Formula  System  Method  Remark  log10 of the reactive uptake coefficient at 300 °C, excluding site blocking by the layer
reaction Mo(CH2CHCH2)Cp(CO)2* → Mo(CH2CCH2)Cp(CO)2* + H* on Mo(321) precovered with 10.8 NH per nm²  slab area 1.67 × 10⁻¹⁴ cm² per cell  harmonic transition-state theory on rev-vdW-DF2  this method missed its lab check on clean surfaces' barriers; may be too fast, as any rise to the separated fragments isn't counted  -8.3
surface reaction CH3CH2OH_ads → CH2CH2OH_ads + H_ads on Ru(0001) with 2.9 × 10¹⁴ cm⁻² of preadsorbed CH2CHCH2  slab area 1.02 × 10⁻¹⁴ cm² per cell  harmonic transition-state theory on r2SCAN+rVV10//rev-vdW-DF2  the same calculation in rev-vdW-DF2 missed its lab check on clean surfaces' barriers; any barrier to entering the layer is left out  -4.1
H2(ads) → 2 H(ads) on the Rh(111) surface with a preadsorbed MeCp coverage of 2.5 nm⁻²  slab area 1.57 × 10⁻¹⁴ cm² per cell  harmonic transition-state theory on rev-vdW-DF2  this method missed its lab check on clean surfaces' barriers; any barrier to entering the layer is left out; no saddle, as the path falls straight to the products  -1.2
reaction AlCl3* → AlCl2* + Cl* on Al/Ni-terminated NiAl(110) with 2.4 dmap (1-dimethylamino-2-propoxide) per nm² preadsorbed  1.64 nm² cell, dmap: 1-dimethylamino-2-propoxide  harmonic transition-state theory on r2SCAN+rVV10//rev-vdW-DF2  the same calculation in rev-vdW-DF2 missed its lab check on clean surfaces' barriers; the layer has a lower arrangement that the search missed; the saddle has no imaginary mode on a rigid slab; the layer rearranges into a higher form than its reference, and a lower one may exist; any barrier to entering the layer is left out; may be too fast, as any rise to the separated fragments isn't counted  0.0